{"compound": "BaAg12", "space_group": "I4/mmm, tetragonal", "method": "DFT (r2SCAN)", "plasma energy ħω_p [eV]": 4.90, "RMS Fermi velocity [×10⁵ m/s]": 8.33, "interconnect figure of merit ρλ [×10⁻¹⁶ Ω m²]": 18.0, "smallest intraband plasma frequency [eV]": 4.56, "plasma frequency along the direction where it is highest [eV]": 5.07, "resistivity scaling figure of merit ρλ for the best axis [×10⁻¹⁶ Ω m²]": 17.4}
{"compound": "ScWB4", "space_group": "Immm", "method": "DFT (r2SCAN)", "plasma energy ħω_p [eV]": 6.00, "RMS Fermi velocity [×10⁵ m/s]": 6.77, "interconnect figure of merit ρλ [×10⁻¹⁶ Ω m²]": 9.99, "smallest intraband plasma frequency [eV]": 5.00, "plasma frequency along the direction where it is highest [eV]": 6.54, "resistivity scaling figure of merit ρλ for the best axis [×10⁻¹⁶ Ω m²]": 8.82}
{"compound": "ZrCu3", "space_group": "Fm-3m, cubic", "method": "DFT (r2SCAN)", "plasma energy ħω_p [eV]": 5.23, "RMS Fermi velocity [×10⁵ m/s]": 4.68, "interconnect figure of merit ρλ [×10⁻¹⁶ Ω m²]": 8.89}
{"compound": "RuSn4", "space_group": "I4/mmm, tetragonal", "method": "DFT (r2SCAN)", "plasma energy ħω_p [eV]": 4.74, "RMS Fermi velocity [×10⁵ m/s]": 6.94, "interconnect figure of merit ρλ [×10⁻¹⁶ Ω m²]": 16.0, "smallest intraband plasma frequency [eV]": 3.84, "plasma frequency along the direction where it is highest [eV]": 5.14, "resistivity scaling figure of merit ρλ for the best axis [×10⁻¹⁶ Ω m²]": 13.4}